Simulation summary

PBE0-D3(BJ) on r2SCAN+rVV10 geometries predicts that one NO molecule in densified a-SiO<sub>2</sub> (guest in the most stable position of one cell, its centre 2.85 Å from the nearest atom of the empty glass, nearest guest–host pair N–O at 2.70 Å) (remark: not checked against measurements; the glass is a bond-switching model; the search can miss sites where the gas takes an electron or reacts) has a gas insertion energy E<sub>ins</sub> (w.r.t. the free gas, negative for binding) of -0.18 eV.